RPBE run on GaRuLa(001) surface (P4/nmm) (remark: on (001), nearest to Ga) finished: DFT-RPBE energy of side-by-side N2 dissociation products = 0.63 eV
RPBE run on Al2AuTc(111) surface (P4/mmm) (remark: on (111), nearest to Al) finished: DFT-RPBE energy of side-by-side N2 dissociation products = 0.17 eV